First-principles data

Mg4ZnO5(110) surface (space group I4/m), 4.7 Å slab by DFT-PBEsol => average distance from each atom to its closest neighbor 1.999 Å, slab thickness d between the centres of the outermost atoms 3.827 Å, shortest nearest-neighbor distance 1.951 Å
HfZr3Sn4Te16, two-dimensional crystal by PET-OMat-S (machine-learned potential) => E_f -0.5 eV/atom
ScInN2 (space group P4/mmm), (110) surface, 9.1 Å film by DFT-PBEsol => average distance from each atom to its closest neighbor 2.215 Å, slab thickness d between the centres of the outermost atoms 6.945 Å, shortest nearest-neighbor distance 2.143 Å
Pb3Cd2S3Te2 (space group R3m) by PET-OMAD-S (machine-learned potential) => cell volume per atom 26 Å³/atom
2H-WTe2 (space group P63/mmc), sheet, 4 layers by HSE06@PBE => conduction band minimum below the vacuum level 3.4 eV
Hf2ZrMoC4 (space group C2/m) by DFT-PBEsol (remark: doubtful: it includes the strain energy of another functional's geometry) => E_f -0.8 eV/atom
Si5GeC6 (space group P31m) by revPBE (remark: doubtful: it includes the strain energy of another functional's geometry) => GeC–SiC mixing energy (P-6m2 endmembers as reference) 1.876 meV per atom
ScAl2N3 (space group Immm), neutral H interstitial, 30-atom cell, from the pure elements by MACE-MPA-0 (machine-learned potential) => E_form 1.2 eV